First-principles data

compound & symmetry & system & functional & result \\
\hline
Ta₅S₈ & C2/m & - & r2SCAN+D3(BJ) & volume 17.9 Å³/atom \\
V₃GeN & Cmcm & +1.2% biaxial strain in the (001) plane & DFT (PBEsol) & density of states within about 0.2 eV of the Fermi level 0.776 states/eV per atom; energy relative to the unstrained cell 2.938 meV/atom; mean in-plane stress, positive in tension 3.254 GPa \\